r2SCAN meta-GGA predicts that an interstitial Ba atom in porous organosilicate glass (SiCOH) with two methyls per three Si atoms (in the +2 charge state, mean over the most stable site of each cell) (remark: the glass is a bond-switching model) has a Bader effective charge of Ba, positive for electron loss of 1.72 e and a total magnetic moment of 0.0 μ_B.